The reaction O-H* + Ru(EtCp)2 → O-Ru(EtCp)* + EtCpH (Ru(EtCp)2 = bis(ethylcyclopentadienyl)ruthenium) at a full inhibitor layer of butanethiol (bound by BuSH + OH* → C4H9S* + H2O; 4.1 per nm²), less one molecule per cell, on amorphous MoO3 slab with a surface OH density of 4.1 per nm², modeling the native oxide on molybdenum (1.46 nm² periodic slab model) was studied in rev-vdW-DF2//r2SCAN+rVV10 (remark: not checked against measurements; a spectator ligand has slipped on or left its metal; its electronic state is in doubt; one patch of a glass that a learned potential made; other bonds change too), where its reaction energy (from the separated reactants to the adsorbed products) equals 0.69 eV.

H2 adsorbed on hydroxylated monoclinic ZrO2(-111), with 4.5 bridging OH per nm², carrying the product of O-H* + Mo(MeCp)(CO)2(NO) → O-Mo(CO)2(NO)* + MeCpH (1.33 nm² periodic slab model) was studied in optB88-vdW//r2SCAN+rVV10 (remark: not checked against measurements; the reference surface relaxed to a lower form), where its molecular adsorption energy (negative if bound) equals -0.09 eV.

Within transition-state theory on optB88-vdW//r2SCAN+rVV10, the reaction MoO2Br2 → MoO2Br* + Br* at a full inhibitor layer of butanethiol (bound by BuSH → C4H9S* + ½ H2; 6.1 per nm²) on bare W(110) (1.48 nm² cell, gas at 10 Pa) (remark: not checked against measurements; from a constrained structure, not a true saddle; the inhibitors move aside, over an unknown barrier; the top may be a constrained point on the way into the layer; with estimated vibrations) is found to have a log10 of the reverse rate constant in s⁻¹ (400 °C) of -5.4 and a log10 of the reaction probability per collision (400 °C) of -22.4.

Within transition-state theory on ωB97M-V//r2SCAN+rVV10, the reaction Hf(NMe2)4 → HfC8H24N4(H)* (in which the surface's O-H bond parts, with what it took from the surface in brackets; Hf(NMe2)4 = tetrakis(dimethylamido)hafnium) at a full inhibitor layer of butyltrihydroxysilane (bound by Si(nBu)(OH)3 + OH* → SiC4H11O3* + H2O; 4.2 per nm²), less one molecule per cell, on amorphous HfO2 with 6.7 OH per nm² (1.19 nm² cell, gas at 10 Pa) (remark: not checked against measurements; from a constrained structure, not a true saddle; one patch of a glass that a learned potential made; the reference layer relaxed to a lower form; with estimated vibrations) is found to have a log10 of the rate constant of the reaction from the adsorbed state in s⁻¹ (250 °C) of 8.7.

The reaction Ru(PhEt)(Et-chd) → Ru(PhEt)* + Et-chd (with further changes of bonds; Ru(PhEt)(Et-chd) = (1-ethyl-1,4-cyclohexadiene)(ethylbenzene)ruthenium) on 4H-SiC(0001) with each outermost Si atom capped by a single OH (in-plane cell area 0.98 nm², pressure of the gas 10 Pa) was studied in transition-state theory on HSE06-D3(BJ)//r2SCAN+rVV10 (remark: r2SCAN+rVV10 missed its lab check on sticking probabilities; a lower path may exist; from a constrained structure, not a true saddle; on the hexagonally stacked one of this polytype's two terraces; with estimated vibrations), where its log10 of the reaction probability per collision (250 °C) equals -23.2.

Within transition-state theory on optB88-vdW//r2SCAN+rVV10, the reaction Ru(PhEt)(Et-chd) → C16H21Ru* + H* (by C-H scission; Ru(PhEt)(Et-chd) = (1-ethyl-1,4-cyclohexadiene)(ethylbenzene)ruthenium) on native oxide of tungsten, modeled as amorphous WO3 with 4.1 OH per nm² (in-plane cell area 1.46 nm², pressure of the gas 10 Pa) (remark: r2SCAN+rVV10 missed its lab check on sticking probabilities; a lower path may exist; an electron probably moves on adsorption; crowded by its periodic images; one patch of a glass that a learned potential made; the adsorbed molecule is an ion; the path runs on past a lower product; the path was followed in a higher electronic state; the product can fall back, so it assumes a further step that takes 1 s; with estimated vibrations) is found to have a log10 of the net rate per site in s⁻¹, ignoring competing reactions (150 °C) of -16.2, a log10 of the net rate per site in s⁻¹, ignoring competing reactions (250 °C) of -14.2, a log10 of the net rate per site in s⁻¹, ignoring competing reactions (350 °C) of -14.2 and a log10 of the net rate per site in s⁻¹, ignoring competing reactions (450 °C) of -14.3.

The reaction MoO2Cl2 → MoO2Cl* + Cl* at a full inhibitor layer of butanethiol (bound by BuSH → C4H9S* + ½ H2; 7.0 per nm²), less one molecule per cell, on bare rhodium(111) (0.99 nm² periodic slab model) was studied in r2SCAN+rVV10 (remark: r2SCAN+rVV10's magnetism here may be an artefact; the reference layer relaxed to a lower form), where its reacting Mo-Cl distance at the transition state equals 2.82 Å, its reacting Mo-Rh distance at the transition state equals 2.85 Å and its reacting Cl-Rh distance at the transition state equals 2.35 Å.

MoO2Cl2 adsorbed on a full inhibitor layer of butylsilane (bound by SiH3(nBu) + H* → SiC4H11* + H2; 2.7 per nm²), less one molecule per cell, on a-Al2O3 slab with 7.2 surface OH per nm² (1.11 nm² periodic slab model) was studied in ωB97M-V//r2SCAN+rVV10 (remark: not checked against measurements; one patch of a glass that a learned potential made; the slab has a lower form), where its molecular adsorption energy (negative if bound) equals -0.74 eV.

Within transition-state theory on optB88-vdW//r2SCAN+rVV10, the reaction [C5H7O2]* + AlMe2(OiPr) → Me* + [C5H7O2]AlMe(OiPr)* (AlMe2(OiPr) = isopropoxodimethylaluminium) at a full inhibitor layer of acetylacetone (enol) (bound by Hacac → C5H7O2* + ½ H2; 2.7 per nm²) on bare copper(111) (in-plane cell area 1.48 nm², pressure of the gas 10 Pa) (remark: not checked against measurements; a product has no bond to the surface, and might desorb; from a constrained structure, not a true saddle; with estimated vibrations) is found to have a log10 of the reverse rate constant in s⁻¹ (250 °C) of 2.6.

H2 adsorbed on amorphous Si3N4 with 4.3 NH2 and 4.3 NH per nm², carrying the product of N-H* + Ru(acac)2(CO)2 → N-Ru(acac)(CO)2* + Hacac (2.33 nm² periodic slab model) was studied in transition-state theory on HSE06-D3(BJ)//r2SCAN+rVV10 (remark: not checked against measurements; one patch of a glass that a learned potential made; the precursor's own reaction is doubtful; the slab has a lower form), where its Arrhenius activation energy of molecular desorption (250 °C) equals 0.34 eV, its log10 of the rate constant of molecular desorption in s⁻¹ (150 °C) equals 11.3, its log10 of the rate constant of molecular desorption in s⁻¹ (250 °C) equals 12.1, its log10 of the rate constant of molecular desorption in s⁻¹ (350 °C) equals 12.6 and its log10 of the rate constant of molecular desorption in s⁻¹ (450 °C) equals 13.0.

Within r2SCAN+rVV10, MoOCl4 adsorbed on Ru(0001), with a full layer of H in fcc hollows (1.01 nm² cell) (remark: crowded by its periodic images; the adsorbed molecule is an ion) is found to have a shortest distance from the molecule's Cl to the surface's Ru of 3.47 Å and a net Bader charge of the adsorbed molecule of -0.50 e.

H2 adsorbed on a full inhibitor layer of butanethiol (bound by BuSH → C4H9S* + H*; 5.1 per nm²) on bare C54-TiSi2(001) (1.57 nm² cell) was studied in transition-state theory on optB88-vdW//r2SCAN+rVV10 (remark: r2SCAN+rVV10 missed its lab check on layers' densities and losses; the slab has a lower form), where its log10 of the rate constant of molecular desorption in s⁻¹ (150 °C) equals 12.1, its log10 of the rate constant of molecular desorption in s⁻¹ (250 °C) equals 12.0, its log10 of the rate constant of molecular desorption in s⁻¹ (350 °C) equals 12.0 and its log10 of the rate constant of molecular desorption in s⁻¹ (450 °C) equals 11.9.

Within r2SCAN+rVV10, the reaction MoCl5 → MoCl4* + Cl* on bare CoSi2(111), ending in a Si-Co-Si trilayer (1.10 nm² cell) (remark: this method missed its lab check on barriers) is found to have a transition-state energy (relative to the separated reactants) of -3.26 eV.

Within transition-state theory on optB88-vdW//r2SCAN+rVV10, the reaction Ru(tmm)(CO)3 → Ru(tmm)(CO)2* + CO* (Ru(tmm)(CO)3 = tricarbonyl(trimethylenemethane)ruthenium) at a full inhibitor layer of butanal (bound by butanal → C4H7O* + ½ H2; 6.1 per nm²), less one molecule per cell, on bare Co(0001) (1.47 nm² cell, gas at 10 Pa) (remark: not checked against measurements; from a constrained structure, not a true saddle; the inhibitors move aside, over an unknown barrier; the reference layer relaxed to a lower form; the top may be a constrained point on the way into the layer; with estimated vibrations) is found to have a log10 of the rate constant of the reaction from the adsorbed state in s⁻¹ (250 °C) of -13.8.

Within transition-state theory on r2SCAN+rVV10 (no better than guessing on published processes), the initial uptake of tricarbonyl(2,3-dimethylbutadiene)ruthenium with no inhibitor on bare NiSi(010), in the setting Pnma, whose b is the shortest axis versus methylated amorphous SiO2 (a model of SiOCH), with 2.8 Si-CH3 and 1.4 OH per nm² (precursor at 10 Pa) (remark: this method missed its lab check on sticking probabilities; first steps on ideal surfaces, not a film's selectivity; one patch of a glass that a learned potential made; the limits are for a further step that takes 1 s or no time; the slab has a lower form; the slab may have a lower form; this approach missed its lab check on selectivity; uptake on SiOCH may be too low) is found to have a lower limit of log10 of the uptake rate on NiSi(010) over that on SiOCH (250 °C) of 12.0, a lower limit of log10 of the uptake rate on NiSi(010) over that on SiOCH (350 °C) of 10.9, a upper limit of log10 of the uptake rate on NiSi(010) over that on SiOCH (250 °C) of 13.6 and a upper limit of log10 of the uptake rate on NiSi(010) over that on SiOCH (350 °C) of 13.5.

The reaction [C4H9S]* + Si(NCO)4 → NCO* + [C4H9S]Si(NCO)3 at a full inhibitor layer of butanethiol (bound by BuSH → C4H9S* + ½ H2; 5.9 per nm²), less one molecule per cell, on bare Mo(110) (1.54 nm² cell, gas at 10 Pa) was studied in transition-state theory on optB88-vdW//r2SCAN+rVV10 (remark: not checked against measurements; from a constrained structure, not a true saddle; the top may be a constrained point on the way into the layer; with estimated vibrations), where its log10 of the rate constant of the reaction from the adsorbed state in s⁻¹ (250 °C) equals -5.3.

The reaction Ru(EtCp)2 → RuC14H17* + H* (Ru(EtCp)2 = bis(ethylcyclopentadienyl)ruthenium) at a full inhibitor layer of aniline (bound by aniline → C6H6N* + H*; 1.4 per nm²), less one molecule per cell, on amorphous SiO2 after drying, with exposed, strained Si and a free OH coverage of 1.4 per nm² (1.45 nm² periodic slab model) was studied in ωB97M-V//r2SCAN+rVV10 (remark: not checked against measurements; an unconfirmed saddle; one patch of a glass that a learned potential made; the slab has a lower form), where its transition-state energy (relative to the separated reactants) equals -0.30 eV.

The reaction Ru(C6H6)(chd) → C12H13Ru* + H* (by C-H scission, on the surface's metal atoms; Ru(C6H6)(chd) = (benzene)(1,3-cyclohexadiene)ruthenium) on clean c-TaN(100), distorted (in-plane cell area 1.54 nm², pressure of the gas 10 Pa) was studied in transition-state theory on optB88-vdW//r2SCAN+rVV10 (remark: r2SCAN+rVV10 missed its lab check on sticking probabilities; a higher saddle may lie on the way; a lower path may exist; a structure isn't fully relaxed; its electronic state is in doubt; the ideal slab's distortion is peculiar to this cell), where its log10 of the reverse rate constant in s⁻¹ (250 °C) equals 6.7 and its log10 of the reaction probability per collision (250 °C) equals 0.0.

Within transition-state theory on r2SCAN+rVV10, MoCl5 adsorbed on a full inhibitor layer of 3-hexyne (bound by hexyne → C6H10*; 0.6 per nm²) on model Ru native oxide: disordered RuO2 overlayer on Ru(0001), 3.8 OH per nm² (1.57 nm² periodic slab model) (remark: not checked against measurements; its electronic state is in doubt; one patch of a glass that a learned potential made; with estimated vibrations) is found to have a Arrhenius activation energy of molecular desorption (400 °C) of 2.18 eV, a log10 of the prefactor of molecular desorption in s⁻¹ (400 °C) of 19.0, a log10 of the rate constant of molecular desorption in s⁻¹ (250 °C) of -2.1, a log10 of the rate constant of molecular desorption in s⁻¹ (400 °C) of 2.7 and a log10 of the rate constant of molecular desorption in s⁻¹ (550 °C) of 5.6.

Within transition-state theory on r2SCAN+rVV10, tetraisopropoxohafnium adsorbed on Si(100)-2×1:H, with a single H on every dimer atom (in-plane cell area 2.36 nm², pressure of the gas 10 Pa) (remark: not checked against measurements) is found to have a log10 of the equilibrium fractional coverage by the intact molecule, ignoring reactions (250 °C) of -9.1.

Within transition-state theory on HSE06-D3(BJ)//r2SCAN+rVV10, the reaction Mo(NMe2)3* + H2 → MoH(NMe2)2* + HNMe2 on Cu2O(100) with 5.6 bridging OH per nm² (a model of copper's native oxide), carrying the product of O-H* + Mo(NMe2)4 → O-Mo(NMe2)3* + HNMe2 (1.43 nm² cell, gas at 10 Pa) (remark: not checked against measurements; a structure isn't fully relaxed; its electronic state is in doubt) is found to have a log10 of the net rate per site in s⁻¹, ignoring competing reactions (150 °C) of -11.6, a log10 of the net rate per site in s⁻¹, ignoring competing reactions (250 °C) of -9.0, a log10 of the net rate per site in s⁻¹, ignoring competing reactions (350 °C) of -7.2 and a log10 of the net rate per site in s⁻¹, ignoring competing reactions (450 °C) of -6.0.

The reaction Hf(NMe2)4 → C8H23HfN4* + H* (by C-H scission; Hf(NMe2)4 = tetrakis(dimethylamido)hafnium) at a full inhibitor layer of acetic acid (bound by AcOH → C2H3O2* + ½ H2; 7.2 per nm²) on bare platinum(111) (in-plane cell area 1.67 nm², pressure of the gas 10 Pa) was studied in transition-state theory on r2SCAN+rVV10 (remark: not checked against measurements; an inhibitor lifts off the surface, over an unknown barrier; an unconfirmed saddle; includes a rearrangement of the surface; the inhibitors move aside, over an unknown barrier; with estimated vibrations), where its Arrhenius activation energy of the reaction from the adsorbed state (250 °C) equals 0.67 eV, its log10 of the prefactor of the reaction from the adsorbed state in s⁻¹ (250 °C) equals 9.2, its log10 of the rate constant of the reaction from the adsorbed state in s⁻¹ (250 °C) equals 2.8 and its log10 of the reaction probability per collision (250 °C) equals -11.9.

Within transition-state theory on HSE06-D3(BJ)//r2SCAN+rVV10, the reaction O-H* + HfCp(NMe2)3 → O-Hf(C5H5)(NMe2)2* + HNMe2 (HfCp(NMe2)3 = (cyclopentadienyl)tris(dimethylamido)hafnium) on amorphous InGaZnO4 with 6.9 OH per nm² (1.16 nm² cell, gas at 10 Pa) (remark: r2SCAN+rVV10 missed its lab check on sticking probabilities; a lower path may exist; one patch of a glass that a learned potential made; the slab has a lower form; with estimated vibrations) is found to have a log10 of the rate constant of the reaction from the adsorbed state in s⁻¹ (250 °C) of 3.3.

The reaction Mo(PhEt)* + H2 → Mo(H2)* + PhEt (with the co-reactant's H-H bond parted) on AlN(0001), with NH2 on three in four of the top Al atoms and NH3 on the rest, carrying the product of Mo(PhEt)2 → Mo(PhEt)* + PhEt (in-plane cell area 1.00 nm², pressure of the gas 10 Pa) was studied in transition-state theory on optB88-vdW//r2SCAN+rVV10 (remark: not checked against measurements; a lower path may exist; from a constrained structure, not a true saddle; its electronic state is in doubt; the polar slab has an unscreened field; the precursor's own reaction is doubtful; with estimated vibrations), where its log10 of the net rate per site in s⁻¹, ignoring competing reactions (150 °C) equals -15.4, its log10 of the net rate per site in s⁻¹, ignoring competing reactions (250 °C) equals -10.6, its log10 of the net rate per site in s⁻¹, ignoring competing reactions (350 °C) equals -7.4 and its log10 of the net rate per site in s⁻¹, ignoring competing reactions (450 °C) equals -5.1.